Computed values

- Y0.5Ca0.5B6 (Pm-3m), random alloy: r²SCAN mixing energy -9.1 meV/atom, interaction parameter -0.254 eV per shared site, density 3.10 g/cm³, volume above Vegard's law -0.3 %
- Cu2SiSe0.312S2.688 (Cc, no. 9), random substitutional alloy: r²SCAN mixing energy 3.2 meV/atom, interaction parameter 0.069 eV per shared site, density 4.15 g/cm³, volume above Vegard's law 0.0 %
- SrZr0.875Sn0.125O3 (I4/mcm), random alloy: r²SCAN (remark: The cell didn't keep the structure that is given, since the atoms of one kind of site moved 0.36 Å together, so its values are those of a distorted form) mixing energy -8.5 meV/atom, interaction parameter -0.390 eV per shared site, density 5.52 g/cm³, volume above Vegard's law 0.1 %
- YTixV1−xO3 (x = 0.75) (Pnma, no. 62), random substitutional alloy: r2SCAN+U mixing energy -1.2 meV/atom, interaction parameter -0.031 eV per shared site, net spin moment 0.25 μB/atom, density 5.33 g/cm³, volume above Vegard's law 0.2 %
- Ta2V0.5Cr0.5O6 (P42/mnm, no. 136), random substitutional alloy: r2SCAN+U mixing energy -2.4 meV/atom, interaction parameter -0.086 eV per shared site, net spin moment 0.00 μB/atom, density 8.10 g/cm³, volume above Vegard's law -0.1 %
- PdxZn1−xCu (x = 0.733) (Pm-3m, no. 221), random substitutional alloy: r²SCAN (remark: The cell didn't keep the structure that is given, since its atoms lie 0.32 Å (rms) from their sites and it was strained by 10%, so its values are those of a distorted form) mixing energy -56.5 meV/atom, interaction parameter -0.578 eV per shared site, density 10.13 g/cm³, volume above Vegard's law 1.5 %
- Zn2MoO4(Se0.5Te0.5O3) (P21), random alloy: r²SCAN mixing energy -0.7 meV/atom, interaction parameter -0.030 eV per shared site, density 4.75 g/cm³, volume above Vegard's law -0.1 %
- ZrxSc1−xGe2 (x = 0.25) (Cmcm, no. 63), random substitutional alloy: r²SCAN mixing energy -7.4 meV/atom, interaction parameter -0.119 eV per shared site, density 6.09 g/cm³, volume above Vegard's law -0.2 %